Calculated properties

crystal  space group  case  theory  result
CuNiCoSnS4  P1  -  r2SCAN+rVV10  crystal density 4.73 g/cc; signed distance to the hull of all other phases (positive above) 75 meV per atom; atomization energy per atom 4.15 eV per atom
tetragonal LiAlGeSe4  I-4, tetragonal  -  DD-r2SCANH with spin-orbit coupling  excess of the smallest direct bandgap over the fundamental bandgap at the DD-r2SCANH level 0.47 eV
(101)-oriented tetragonal Ta4CrSi3 surface  I4/mcm, tetragonal  -  r2SCAN meta-GGA  surface energy 2.8 J/m²
BaAg2MnO6  P1  -  r2SCAN meta-GGA  crystal density 5.64 g/cc; signed distance to the hull of all other phases (positive above) 37 meV per atom; atomization energy per atom 4.16 eV per atom; N(EF) 0.22 per eV per atom
hexagonal Ca2Si  P-62m, hexagonal  -  r2SCAN meta-GGA  net magnetic moment μ 0.0 μ_B/atom
tetragonal FeNiAs  P4/nmm, tetragonal  treated as non-magnetic  r2SCAN meta-GGA  formation energy from the elements 0.1 eV per atom
Ta2O3  P4/m  plane: (0 0 1), along: 1 0 0  r2SCAN meta-GGA  theoretical shear strength of the (001) planes in the a direction 15.5 GPa; shear strain γ at the maximum of the stress–strain curve 25 %
monoclinic Sn2Ge  Cc, monoclinic  -  r2SCAN meta-GGA  crystal density 5.56 g/cc; signed distance to the hull of all other phases (positive above) 33 meV per atom; atomization energy per atom 3.43 eV per atom; N(EF) 0.01 per eV per atom